Simulation summary

[HSE] Ge dangling bond (backed by two Si and one Ge) with P in place of the Ge near the interface of SiO2 on relaxed Si0.5Ge0.5(001), d_int = 0.5 Å (in Si0.5Ge0.5, from interface #2) (remark: one site in one model; not checked against measurements): passivation reaction energy (negative if exothermic) exchanging atoms with black P and Ge (Fermi level at mid-gap of Si0.5Ge0.5) = -1.10 eV